- KBa3Cu8S8 (#12): r2SCAN K0 67 GPa
- ErAgSe2 (#19): r2SCAN K0 59 GPa